| crystal | symmetry | case | functional | formation energy from the elements [eV atom⁻¹] | lab value |
|---|---|---|---|---|---|
| Cu2HgTm2 | P4/mbm, #127 | - | r2SCAN | -0.40 | - |
| Ba2Cu2LaO8Ta | P4/mmm, #123 | - | r2SCAN | -2.65 | - |
| H2MgO8Se2 | P2_1/c, #14 | - | r2SCAN+rVV10 | -1.18 | - |
| monoclinic GeP | C2/m, #12 | - | r2SCAN+rVV10 | -0.02 | formation enthalpy = -21 kJ/mol (298.15 K) |
| BNNb2 | Cmcm, #63 | - | PBEsol | -1.07 | - |
| BeGe12Rh8Y2 | P-42m, #111 | nonmagnetic calculation | r2SCAN | -0.45 | - |
| NNb3 | Pnma, #62 | - | LDA | -0.80 | - |
| Er4O12Zr3 | P-1, #2 | - | r2SCAN | -3.90 | - |
| SSbSc2 | R-3m, #166 | - | r2SCAN | -1.56 | - |
| MgPd2 | Pnma, #62 | - | r2SCAN | -0.59 | - |
| Bi6O8S | R-3, #148 | - | r2SCAN | -1.18 | - |
| GeInSe | R-3m, #166 | - | HSE06 | -0.42 | - |